Computed values

adsorbate-free Co(0001), Si atom (in C5H16NSi2; bonded to N and 3 C) of reacted SiMe3(NHSiMe3) (split into C5H16NSi2 (on Co) and CH3 (on Co)), at a coverage of 0.68/nm² / r2SCAN ΔSCF on r2SCAN+rVV10 geometries (remark: its lab check passed, but had no case like this; other products may be lower) / binding energy of the Si 2p3/2 photoemission line (zero at the Fermi level, calibrated using one measured line): 100.60 eV
Mg and Sn co-doped wurtzite GaN (8.33% and 8.33% of cation sites, respectively), zero stress, one Ga40Mg4Sn4N48 SQS supercell, best unconstrained minimum-energy path found for switching 48 f.u. / HSE06 on r2SCAN+rVV10 geometries / theoretical E_gap (at the transition state): 2.48 eV
O vacancy in the vicinity of the a-SiO2/a-ZrO2 interface, site with 1 Si and 2 Zr neighbors in amorphous ZrO2, 0.6 Å away from interface 2 / HISS (remark: one site in one model; a metastable level in HSE06; a nearby site is lower; a lower state of another sort isn't counted; includes a wider rearrangement of the stack; the same calculation in HSE06 missed its lab check) / trap energy ET − EV for the +1/0 transition, with respect to the a-ZrO2 valence band: 3.19 eV
InN, Mo substituting for In (Mo_In), defect charge of +3 / HSE06 (partly with r2SCAN force constants) + T-matrix (remark: not checked against measurements; the defect's scattering is probably a little low; a charged defect's resonance can depend on the cell's size; the change in the bonds probably reaches beyond the atoms calculated; from a small supercell, whose images affect the defect strongly) / lowest phonon scattering resonance frequency (sharp or broad) from phase-shift analysis: 5.6 THz
layer of atomic F on the Mo(100) surface, fluorine coverage 10.1 nm⁻² / rev-vdW-DF2 (remark: this method missed its lab check on pure metals) / average adsorption energy per F atom relative to HF(g) − ½ H2(g), negative if exothermic: -1.64 eV
ordered Hf0.5Zr0.5O2 (Pc), F-Ga pair (F_O–Ga_Hf), polar orthorhombic phase, Hf and Zr in alternate (001) planes, charge +1, spin 1/2, on the O site with 2 Hf and 1 Zr at a mean 2.11 Å, about C1 symmetry, nucleus: O with 1 Ga at 1.95 Å and 2 Zr at 2.05 to 2.20 Å, 2.76 Å from the atom with the most spin / PBEsol on HSE06 geometries (remark: a lower, rearranged state exists) / isotropic hyperfine parameter a for ¹⁷O: -2.20 MHz / uniaxial hyperfine constant b of the oxygen-17 nucleus (A∥ = a + 2b): -7.65 MHz / CQ(¹⁷O): -2.87 MHz / Voronoi spin population of the atom: 0.047 electrons
amorphous mixed oxide of indium, gallium and zinc in the atomic proportions 2:1:3, O atom (bonded to 2 In and 2 Zn; 3.63 Å from the defect) at interstitial H (charge +1; as a hydroxyl; nearest metals Zn at 2.5 Å, Zn at 2.5 Å, Zn at 2.6 Å, In at 2.7 Å and In at 3.2 Å) / r2SCAN (remark: such values missed their lab check; a learned potential made the glass; includes a lasting rearrangement of the glass) / ¹⁷O quadrupole coupling C_Q (eQV_zz/h): -3.15 MHz / asymmetry ηQ of the quadrupole coupling tensor: 0.88
single interstitial Co atom in a-As2Se3, charge q = +1, average of all cells / HSE06 on r2SCAN geometries (remark: the same calculation in r2SCAN missed its lab check; a learned potential made the glass; the guest binds to a flaw of the glass in some cells; an electronic state is unsure; a lower path may be missing) / diffusion barrier for 10 Å of travel starting at the global-minimum site: 1.31 eV
Cl substituting for Rh at the Σ3 (111)[1-10] symmetric tilt grain boundary in RhAl with the CsCl structure, Rh-site substitution at the loosest site, GB area per solute 0.61 nm² / r2SCAN (remark: not checked against measurements) / E_seg relative to a substitutional site in bulk RhAl (negative if bound): -1.36 eV
non-crystalline In-Ga oxide of metal composition In:Ga = 2:1, In atom (bonded to 6 O; 3.41 Å from the defect) at interstitial H (charge -1; as H on metal; nearest metals In at 1.8 Å, In at 2.0 Å, In at 3.0 Å, In at 3.4 Å and Ga at 3.5 Å) / LAK on r2SCAN geometries (remark: such values missed their lab check, which had only other elements; a learned potential made the glass; usually not the lowest form at this charge; includes a lasting rearrangement of the glass) / indium-115 quadrupolar coupling C_Q: -163 MHz
monoclinic P21/c polymorph of HfO2 doped with lanthanum (6.25% of metal sites, each cation plane normal to the polar phase's b axis filled before the adjacent one is started) and compensated by oxygen vacancies (1.56% of oxygen sites), Hf30La2O63 supercell, zero stress / r2SCAN+rVV10 (remark: not checked against measurements) / B_VRH: 171 GPa / shear modulus (Voigt–Reuss–Hill average): 96 GPa
Pd2Si (P-62m), interstitial He (He_i) diffusion, (001) in-plane diffusion, highest-lying saddle configuration, helium neighboured by 3 Pd / r2SCAN / q_Bader(He): -0.08 e / Bader atomic volume of helium: 4.0 Å^3